compound; system; theory; remark; ΔE_seg for the most stable segregation site, bulk Ru substitutional reference (negative = attractive) [eV]
Ti impurity at the (20-21) symmetric tilt boundary with [1-210] tilt axis in hexagonal close-packed Ru; A = 0.72 nm² per solute; RPBE; the same calculation in r2SCAN missed its lab check; -0.48